Calculated properties

Compound, Space group, Case, Theory, Remark, Result
m-hafnium(IV) oxide, -, "aluminum dopant on a hafnium site neighboring an aluminum dopant on a hafnium site, charge -2", DFT (r2SCAN), such values missed their lab check, "initial-state O 1s core-level binding energy shift relative to the pristine crystal for an atom 1.2 Å from the defect center -1.07 eV; initial-state O 1s core-level binding energy shift relative to the pristine crystal for an atom 2.0 Å from the defect center -0.65 eV; initial-state O 1s core-level binding energy shift relative to the pristine crystal for an atom 2.1 Å from the defect center -0.60 eV; initial-state O 1s core-level binding energy shift relative to the pristine crystal for an atom 2.3 Å from the defect center -0.57 eV; initial-state O 1s core-level binding energy shift relative to the pristine crystal for an atom 2.7 Å from the defect center -0.69 eV; initial-state E_B(defective) − E_B(pristine) for O 1s, averaged over 2 atoms 2.8 Å from the defect center -0.61 eV"
bimolecular gas-phase O-transfer step from MoO₃ + CO to MoO₂ + CO₂, -, -, transition-state theory with Eckart tunneling on PW6B95-D3(BJ)//ωB97X-D3(BJ), "the same calculation in ωB97M-V missed its lab check on rates; in ωB97M-V at 300 °C it's limited by the products' separation, so only an upper bound; part of the path wasn't followed, so the barrier may be higher; needs a change of spin, so may be far slower; overstated, as the saddle lies below the reactants; the pair may be trapped as a complex", base-10 logarithm of the bimolecular rate constant in cm³ molecule⁻¹ s⁻¹ for the singlet path at 100 °C in the high-pressure limit -11.1; base-10 logarithm of the bimolecular rate constant in cm³ molecule⁻¹ s⁻¹ for the singlet path at 200 °C in the high-pressure limit -10.6; base-10 logarithm of the bimolecular rate constant in cm³ molecule⁻¹ s⁻¹ for the singlet path at 300 °C in the high-pressure limit -10.3; base-10 logarithm of the bimolecular rate constant in cm³ molecule⁻¹ s⁻¹ for the singlet path at 400 °C in the high-pressure limit -10.2
amorphous SiOCN network in which 11% of the atoms are hydrogen (simulation cell Si₄₀O₄₀N₁₈C₁₀H₁₄), -, one CO2 molecule, transition-state theory on r²SCAN on r²SCAN+rVV10 geometries, "not checked against measurements; the glass is a bond-switching model; for the intact gas, which may also react with the glass; uncertain by an order of magnitude or more; a real film may be far more permeable", "log10 of the permeation coefficient in mol/(m·s·Pa) (low-pressure limit, 200 °C, median of 5 cells) -26.6; log10 of the permeation coefficient in mol/(m·s·Pa) (low-pressure limit, 400 °C, median of 5 cells) -23.3"
reaction Ru(EtCp)* → Ru* + (EtCp)* on Ru/Si-terminated CsCl-type RuSi(110), -, -, r²SCAN+rVV10//rev-vdW-DF2, the same calculation in rev-vdW-DF2 missed its lab check, activation energy from the adsorbed reactant 2.38 eV
isolated neutral Mn–Cu atom pair, -, "lowest electronic state found, relative to the separate atoms", scalar-relativistic LDA, not checked against measurements, energy relative to the separated atoms at R = 1.2 Å 27.44 eV; energy relative to the separated atoms at R = 1.3 Å 16.78 eV; energy relative to the separated atoms at R = 1.4 Å 10.06 eV; energy relative to the separated atoms at R = 1.5 Å 5.427 eV; energy relative to the separated atoms at R = 1.6 Å 2.486 eV; energy relative to the separated atoms at R = 1.8 Å -0.598 eV
amorphous In-Ga-Zn oxide (In:Ga:Zn = 1:4:1), -, "O atom (neighbours Ga at 1.90 Å (which has 4 O), Ga at 1.91 Å (4 O), In at 2.25 Å (4 O), Zn at 2.48 Å (5 O); 3.08 Å from the defect) at an O vacancy (charge +1; the missing O was bonded to 1 In and 1 Ga; nearest metals Ga at 1.9 Å, In at 1.9 Å, Ga at 2.7 Å, Zn at 3.0 Å and Ga at 3.6 Å)", HSE06 on r²SCAN geometries, a learned potential made the glass; this form is never the stable one in HSE06, atomic s spin population ρ_s in the PAW sphere 0.008 electrons; n_p↑ − n_p↓ within the atomic PAW sphere 0.066 electrons
the gas-phase dissociative ionization e⁻ + tBuCOOH → tBu + HOCO⁺ + 2 e⁻, -, parent molecule: pivalic acid, CCSD(T)//ωB97X-D3(BJ), -, thermodynamic threshold (T = 0 K) 11.91 eV
niobium disilicide, P6₂22, -, DFT (r2SCAN), -, bulk N(E_F) 0.327 states/(eV atom)
ordered Ge₀.₂₅Si₀.₇₅, P4̄m2, "chromium dopant on a germanium site, an ordered alloy", DD-RSH-CAM, may be too deep; this method missed its lab check on levels, emission FWHM at 300 K for hole capture in charge state -1 0.21 eV
amorphous InGaZnO_x (In/Ga/Zn molar ratio 5/1/3), -, "In atom (bonded to 6 O; to 5 O without the defect; 2.77 Å from the defect) at interstitial H (charge -1; as a hydroxyl; nearest metals Zn at 2.4 Å, Ga at 2.5 Å, In at 2.6 Å, In at 2.7 Å and In at 2.8 Å)", DFT (r2SCAN), "not checked against measurements; a learned potential made the glass; metals trap two of the electrons, and in HSE06 such forms are almost never as stable as charge +1; without the cell's charged background, about 0.2 eV higher per unit of positive charge; with the core hole its sign may differ", "In 1s binding energy shift without final-state effects, relative to the In average in the defect-free film -0.32 eV; ΔE_B(In 1s, initial state) with respect to the same site in the defect-free cell -0.43 eV"
gas-phase dissociative electron attachment e⁻ + Al(allyl)Me2 → Al(allyl)Me + CH3⁻, -, -, r²SCAN-D4//ωB97X-D3(BJ), not checked against measurements, thermodynamic threshold (T = 0 K) 3.15 eV
"MeSO3H adsorbed on Mo(110), with half a layer of O in threefold hollows (2×1)", -, "coverage 0.89 per nm², intact", vdW-DF2, "not checked against measurements; at best metastable, as a reacted form is lower in r2SCAN+rVV10", "adsorption energy, defined as E(adsorbate/surface) − E(surface) − E(free adsorbate) -0.93 eV"
"O-deficient antipolar orthorhombic (Pbca) Hf₀.₇₅Zr₀.₂₅O₂ with 1.56% of the O sites vacant, uncompensated", -, "stress-free, one quasi-random Hf24Zr8O63 cell", DFT (LDA), not checked against measurements, short lattice constant of the pseudocubic cell 4.958 Å; median of the three pseudocubic lattice parameters 4.999 Å; longest pseudocubic lattice parameter 5.186 Å
bare Pt(111), -, "Cl atom (bonded to 3 Pt of the surface) of reacted SiMe3Cl (split into C3H9Si (on Pt) and Cl (on Pt)), coverage 0.94 per nm²", PBEsol ΔSCF on r²SCAN+rVV10 geometries, "its lab check passed, but had no case like this; other products may be lower", Cl 2p3/2 core-electron binding energy (CEBE) from E_F on a scale anchored to one measured line 198.57 eV
CuAu-ordered GaAlAs2, P-4m2, "Gd on Al's site, an ordered alloy", hybrid DFT (HSE06), -, only stable charge state 0.00 e
gaseous ZrCl4(C2H4), -, name: tetrachloro(ethylene)zirconium, binary-encounter-Bethe (BEB) theory on Hartree-Fock orbitals with an ωB97M-V threshold, not checked against measurements; Hartree-Fock's electronic state may differ from DFT's, "k_iz (Maxwellian, T_e = 2 eV) 2.6e-16 m³/s; k_iz (Maxwellian, T_e = 3 eV) 2.8e-15 m³/s; k_iz (Maxwellian, T_e = 5 eV) 2.3e-14 m³/s; k_iz (Maxwellian, T_e = 10 eV) 1.3e-13 m³/s"
gas-phase dissociative electron attachment e⁻ + GaHEt → GaH + C2H5⁻, -, -, CCSD(T)//ωB97X-D3(BJ), not checked against measurements, thermodynamic threshold (T = 0 K) 1.47 eV
"a 6-atom Al cluster on Ru(0001), with a quarter layer of O in hcp hollows (2×2)", -, lowest heaped or upright form, r²SCAN+rVV10, the slab's magnetism may be an artefact, minimum intra-cluster Al-Al bond length 2.59 Å; nearest-neighbour distance to surface O 1.79 Å; overall charge state of the cluster from Bader charge analysis 5.94 e; net Hirshfeld spin moment of the cluster 0.6 μ_B; adhesion energy from a single-point free-cluster reference at the supported geometry (positive if bound) 14.24 eV
Cl substituting for Sc at the Σ11 (113)[1-10] symmetric tilt grain boundary in L12 Al3Sc, -, 1.81 solute atoms per nm², PBEsol + Landauer transport, the same calculation in r2SCAN missed its lab check on pure metals' clean boundaries; may not be converged, Δγ_GB (specific resistance change from the clean GB) 0.090 fΩ m²; area-specific resistance 1.80 fΩ m²; mean probability of electron backscattering at the interface 50.9 %; ballistic Landauer conductance per unit area 0.2825 ×10¹⁵ S/m²
gas-phase dissociative ionization e⁻ + triaz → (CH3)2CHNNN + iPr⁺ + 2 e⁻, -, "parent molecule: the neutral radical of the 1,3-diisopropyltriazenido ligand", B2GP-PLYP-D3(BJ)//ωB97X-D3(BJ), not checked against measurements, thermodynamic threshold (T = 0 K) 7.62 eV
zinc-blende GeSi, F-43m, "Sb on Ge's site, ordered model, charge +1, no free-carrier scattering", HSE06 (partly with r²SCAN force constants) + T-matrix and Boltzmann transport, "the same calculation in r2SCAN missed its lab check on dopants that give free carriers; the real, disordered material conducts heat much less well", critical defect concentration for a 10% drop in κ_L at 300 K 1.1e+19 cm⁻³; critical defect concentration for a 50% drop in κ_L at 300 K 1.7e+20 cm⁻³
gaseous ZrBr4, -, name: zirconium tetrabromide, ωB97M-V//ωB97X-D3(BJ), -, Br 4p character of the vertically ionized orbital 100 %; r.m.s. radius of the orbital that loses an electron on vertical ionisation 2.6 Å
H₂S on TiN(111) with the next N layer replaced by a full layer of F, -, "coverage 1.08 per nm², intact", r²SCAN+rVV10, an idealized termination, "adsorbate charge state from Bader charge analysis (net charge, electron gain negative) 0.01 e; ΔΦ -0.07 eV"
ion-pair production in the gas phase (e + Fe(C₂H₄)(CO)₄ → CO⁺ + Fe(C₂H₄)(CO)₃⁻ + e), -, -, r²SCAN-D4//ωB97X-D3(BJ), not checked against measurements; the double hybrid and the other functionals disagree, thermodynamic threshold (T = 0 K) 13.25 eV
ordered Hf₀.₅Zr₀.₅O₂, Pc, "fluorine dopant on an oxygen site neighboring a hydrogen interstitial, polar orthorhombic phase, Hf and Zr in alternate (001) planes, charge -2, at a 3-fold site of O, C1 symmetry, local vibrational mode: the 2nd highest of 3", DFT (r2SCAN), -, ω_harm 1290 cm-1; vibrational wavenumber in the harmonic approximation using a cell with 96 sites and a single k point 1307 cm-1; harmonic LVM frequency ω after D-for-H substitution at the defect 932 cm-1
zircon-type hafnium(IV) silicate, -, "phosphorus dopant on a silicon site, net spin 0 μB at charge +1 and 1 μB at charge 0", HISS + one-dimensional multiphonon theory with HSE06 coupling, "one charge is never the lowest (negative U); the carrier changes its orbital on the way; from an extrapolated curve; other routes probably dominate; such values missed their lab check badly, and real capture can be far faster", electron capture cross section by direct multiphonon emission at 300 K for the defect in charge state +1 5.3e-21 cm²
bare Cu(111) surface, -, "reaction Hf(OtBu)4 → Hf(OtBu)3* + OtBu* (Hf(OtBu)4 = tetrakis(tert-butoxo)hafnium) at a full inhibitor layer of pyridine (bound by pyridine → C5H4N* + ½ H2; 4.7 per nm²), 1.48 nm² cell, gas at 10 Pa", transition-state theory on rev-vdW-DF2//r²SCAN+rVV10, "not checked against measurements; a surface atom is drawn up, over an unknown barrier; from a constrained structure, not a true saddle; with estimated vibrations", "log k (base 10, k in s⁻¹) for the surface reaction from the adsorbed state at 250 °C -25.9"
orthorhombic Pca2_1 ZrO₂ with Y and Si on 6.25% and 3.12% of the cation sites and compensating V_O on 1.56% of the O sites, -, "stress-free, one quasi-random Zr29Y2SiO63 cell, lowest unconstrained path found for polarization reversal in 32 formula units", r²SCAN+rVV10, not checked against measurements; its saddle is one of uniform reversal, activation barrier for ferroelectric switching 38.7 meV per formula unit
AP-stacked bilayer PtSe₂ along the sliding path from AbC AcB to AbC BaC, -, "at +2% biaxial strain, sites lettered from the bottom, anions in capitals", optB86b-vdW, the same calculation in r2SCAN+rVV10 missed its lab check; sensitive to the choice of valence shells, width of a shear domain wall in the Frenkel–Kontorova model 2.71 nm
gas-phase reaction InCl2(NEt2) → InCl(NEt2) + Cl, -, -, a collision-limit estimate on PBE0-D3(BJ), not checked against measurements, log₁₀ of the upper-bound high-pressure-limit rate coefficient in s⁻¹ at 200 °C -21.6; log₁₀ of the upper-bound high-pressure-limit rate coefficient in s⁻¹ at 300 °C -14.9; log₁₀ of the upper-bound high-pressure-limit rate coefficient in s⁻¹ at 400 °C -10.1
N₂H₄ adsorbed on Rh(111) already carrying 2.0 CH₂CHCH₂ adsorbates per square nanometre, -, 1.01 nm² cell, rev-vdW-DF2, -, "shortest N-Rh distance (adsorbate N, surface Rh) 2.12 Å; nitrogen–hydrogen bond length in the adsorbate 1.03 Å; internal N-N bond length of the adsorbate 1.46 Å"
monoclinic-phase HfO₂(010) capacitor with W(110) electrodes and 5.6 excess O atoms per nm², -, model's 48 O atoms bonded to three Hf in the monoclinic HfO2(010) in a stack, PBEsol on r²SCAN geometries, atoms' shifts narrowly missed their lab check; one small model of the interface; the shift's zero is unsure by a few tenths of an eV, average initial-state O 1s BE shift vs. the mean BE in m-HfO₂(010) at 3–5.5 Å from the metal -0.23 eV; minimum initial-state O 1s core-level shift relative to the mean line position 3 to 5.5 Å from the metal in monoclinic HfO₂(010) -0.59 eV; maximum initial-state O 1s core-level shift relative to the mean line in monoclinic HfO₂(010) at 3 to 5.5 Å from the metal 0.07 eV